First-principles data

* monoclinic InSn3Bi (space group P2_1/m), (100) facet, 7.7 Å thin film: PBEsol (remark: doubtful) density of states within about 0.2 eV of the Fermi level 0.501 states/eV per atom
* La2Pd6Zn (space group P-3m1), neutral Pd vacancy, 27-atom cell, from the pure elements: PBEsol formation energy 1.52 eV
* monoclinic Ni2Cu (space group C2/c), (100) facet, 9.5 Å thin film: HSE06 computed band gap 0.00 eV
* monoclinic B6P5As (space group Cm), neutral P-site vacancy (VP) (site 4 of 5), 24-atom supercell, referenced to the pure elements: rev-vdW-DF2 (remark: doubtful: it includes the strain energy of another functional's geometry) formation energy 4.99 eV
* Pd7In (space group Fm-3m), Ga substituting for In, 1 in 4: HSE06 density of states within about 0.4 eV of the Fermi level 0.907 states/eV per atom
* tetragonal Ga4NAs2Sb (space group I-42m), (100) facet, 11.0 Å thin film: HSE06 (remark: doubtful) work function 4.99 eV
* Hf2Zr2TiN5 (space group I4mm), (110) surface, 6.7 Å film: PET-OMat-S (machine-learned potential) surface energy 1.10 J/m2
* tetragonal Fe4TiSi3 (space group P4/mmm), substitutional P impurity at the Si site (PSi) (site 1 of 3), 1 of 12 replaced: PBEsol substitution energy 0.75 eV